First-principles data

Pd₂Si (space group Fm3̄m) by HISS -> lowest optical phonon at the zone centre (negative if imaginary) 182.6 cm⁻¹